DFT results

With GFN1-xTB (tight binding), we obtain for ordered In0.6Ga0.4P in I-4m2 ([100] axis strained uniaxially by +1.2%) a cell volume per atom of 24.7 Å³/atom.
Calculations on a 2D form of BiSbSTe2 (biaxial in-plane strain ε = +0.5%) with DFT-HSE06 (remark: doubtful: the k-points may have missed a band edge, or a crossing of bands) yield an ionization potential of 5.59 eV.
Calculations on TiMo2 in Fmmm (under biaxial strain of +1% in the (010) plane) with DFT-PBEsol yield a cell volume per atom of 15.5 Å³/atom.
With DFT-PBEsol, we obtain for RuPdNi2Si4 in Pm ([010] axis strained uniaxially by +2.25%) a unit-cell parameter a of 5.473 angstrom, a lattice parameter b of 3.142 angstrom, a cell length c of 6.043 angstrom, a calculated density of 6.986 g/cm3, an avg. NN distance rNN of 2.333 angstrom and a smallest first-neighbour distance of nickel of 2.324 angstrom.
Calculations on ordered Sc0.25Al0.75N in Pm-3m with rSCAN yield a calculated electronic band gap of 2.59 eV.
With SevenNet-l3i5+D3(BJ) (machine-learned potential), we obtain for Li2GaAlGe2 in R3m a GH of 30.77 GPa, a Hill-averaged Young's modulus of 80.55 GPa, an elastic modulus C11 of 114.4 GPa, an elastic modulus C12 of 50.12 GPa, an elastic modulus C13 of 46.11 GPa and an elastic modulus C33 of 119.2 GPa.
Calculations on KLaCo2O6 in P4/mmm with vdW-DF yield a magnetic moment per atom of 0.46 Bohr magnetons per atom.
Calculations on ordered CdS0.5Se0.5 in P-4m2 (under biaxial strain of -3.6% in the (001) plane) with mBJ yield a calculated lowest direct band-gap energy E_dir of 2.042 eV.
Calculations on a 2D form of NbWTe4 with DFT-PBE yield a work function Φ of 4.89 eV.
Calculations on MoGa2B2 in Imm2 (on the lattice of MoAl2B2) with DFT (LDA) (remark: doubtful) yield a density of states within about 0.2 eV of the Fermi energy of 0.054 states/eV per atom.
With SevenNet-l3i5 (machine-learned potential), we obtain for ThBiSe in P4/nmm a cell volume per atom of 28.7 Å³/atom.
With DFT-PBE, we obtain for In2AlN2As in Imm2 a density of states within about 0.2 eV of the Fermi energy of 0.034 states/eV per atom.
Calculations on ScGaAlInO6 in R3 with GW (G0W0 from PBEsol) yield a calculated electronic band gap of 5.13 eV.
Calculations on CSiO4 in P2_1 with DFT-PBEsol yield a calculated electronic band gap of 6.25 eV.
With rev-vdW-DF2, we obtain for Ga4B2N3P3 in P3m1 a cell volume per atom of 13.5 Å³/atom.
With GFN1-xTB (tight binding), we obtain for GeSi2N4 in Imma a lowest q = 0 optical phonon frequency ν_opt (minus sign if imaginary) of 107.9 1/cm.